Simulation summary

ZrCrAs (space group Pnma); MACE-MPA-0 (machine-learned potential) (remark: without LO-TO splitting); ω_max(Γ): 265 cm-1
AlIn2P2As (space group P3m1), -0.8% biaxial strain in the (0001) plane; DFT-HSE06; a-axis length: 4.079 Å; c lattice constant: 20.32 Å; ρ: 4.465 g/cm^3; mean distance to the closest neighbouring atom: 2.478 Å; shortest P–neighbor distance in the first coordination shell: 2.357 Å; longest P bond length in the first coordination shell: 2.561 Å
ordered SnS0.5Se0.5, 2D slab; DFT-PBEsol; ionization potential (IP): 4.32 eV
CdLiCl3 (space group C2/m); rev-vdW-DF2; average volume per atom: 24.8 A^3/atom